Simulation summary

According to r2SCAN on HSE06 geometries, Ge on Ga's site next to a vacancy of N in wurtzite GaN (P63mc) (charge +1, spin 1/2, about C3v symmetry, nucleus: Ga with 4 N at 1.94 to 1.97 Å, 3.23 Å from the atom with the most spin, mean of 3 alike) (remark: the isotropic part lacks core polarization; in a test radical the isotropic part was over 25% off the all-electron value) has a gallium-69 contact hyperfine constant of 39.1 MHz and a ⁶⁹Ga anisotropic hyperfine parameter b (A∥ = a + 2b) of 3.92 MHz.